## IrIn₄ (#229)
HSE06 hybrid DFT results
formation energy: -0.10 eV atom⁻¹

## Pt (#166)
WC results
DOS within ~0.2 eV of EF: 1.849 states/eV per atom
mean magnitude of the group velocity on the Fermi surface: 3.487 10⁵ m/s

## Li₂PbGeS₃Se (#9)
r2SCAN meta-GGA results
formation energy: -0.94 eV atom⁻¹

## C₈H₄Cr₂S₈P₂ (#64)
r2SCAN meta-GGA results
remark: doubtful
electron effective mass: 3.74 mₑ

## CaLaCu₂Si₄ (#38)
GGA-PBEsol results
DOS within ~0.2 eV of EF: 0.324 states/eV per atom

## CaNiO₂ (#123), at 8 GPa
PBEsol+DMFT results
theoretical VBM–CBM gap: 0.00 eV

## VPt4Se8Te2 (P3m1)
rVV10 results
net spin moment: 0.10 Bohr magnetons per atom

## Ba2CoB2O6 (R-3m), +1.2% biaxial strain in the (0001) plane
DFT-LDA results
remark: doubtful: the average over energy may be far from the value at the Fermi level itself, and can even change the other way
DOS within ~0.4 eV of EF: 0.349 states/eV per atom

## ZnSiO₃ (#51)
r2SCAN+rVV10 results
electron effective mass: 0.40 mₑ

## BaSrPt (#129)
GGA-PBEsol results
lowest zone-center optical phonon frequency (negative if imaginary): 10.78 1/cm

## Mn₂SnPb₃ (#42), biaxially strained by +2.4% in the (001) plane
GGA-PBEsol results
lattice constant a: 5.664 Å
unit-cell parameter b: 9.824 Å
cell length c: 9.670 Å
ρ: 10.49 g/cm³
⟨dNN⟩: 2.893 Å
minimum first-shell distance around Mn: 2.832 Å

## Ga₂CrTeO₈ (#65), biaxially strained by -2.4% in the (001) plane
HSE06 hybrid DFT results
net spin moment: 0.17 Bohr magnetons per atom

## Ga4AlP2As3 (Imm2), -1.2% biaxial strain in the (010) plane
r2SCAN meta-GGA results
electron effective mass: 0.21 mₑ

## Ti₄Zr₄CN (#12)
GGA-PBEsol results
ρ: 5.960 g/cm³
⟨dNN⟩: 2.446 Å
lattice constant a: 20.54 Å
unit-cell parameter b: 3.080 Å
cell length c: 5.195 Å
β angle of the conventional unit cell: 99.06 degrees

## tetragonal WO₃ (#129), +6.75% shear deformation between [100] and [001]
GGA-PBEsol results
remark: doubtful
electron effective mass: 0.24 mₑ
experiment: unstrained WO3 (P21/c): electron mass = 0.9 m_e (298 K, approximate value)

## LaYH₂I₄ (#12)
PET-OMat-S+D3(BJ) (machine-learned potential) results
incompressibility: 28 GPa